{"compound": "slab model of the monoclinic Hf₀.₅Zr₀.₅O₂ (-111) surface (P21/c, free-standing, 5 cation layers)", "system": "Hf and Zr alternating plane by plane, 4 surface O swapped one-for-one for NH on each side of a cell of area 44 Å²", "method": "r2SCAN+rVV10", "remark": "not checked against measurements", "mean nearest-neighbor cation–anion distance in cation layer 1 from the surface (two-face average) [Å]": 2.146, "mean nearest-neighbor cation–anion distance in cation layer 2 from the surface (two-face average) [Å]": 2.145, "mean nearest-neighbor cation–anion distance in cation layer 3 from the surface (two-face average) [Å]": 2.131}
{"compound": "a free-standing (100) film of 8 cation layers cut from rock salt (Fm-3m) ZnO", "system": "2×2 cell, with 2 HF taken up on each face per 36 Å² cell", "method": "r2SCAN+rVV10", "remark": "not checked against measurements", "mean nearest-neighbor cation–anion distance in cation layer 1 from the surface (two-face average) [Å]": 1.961, "mean nearest-neighbor cation–anion distance in cation layer 2 from the surface (two-face average) [Å]": 2.141, "mean nearest-neighbor cation–anion distance in cation layer 3 from the surface (two-face average) [Å]": 2.128, "mean nearest-neighbor cation–anion distance in cation layer 4 from the surface (two-face average) [Å]": 2.130}